First-principles data

PBEsol run on Si: silicon with 2 Cu and 1 H added, in charge state −1, structure 1ca88a finished: energy from the start = -0.31 eV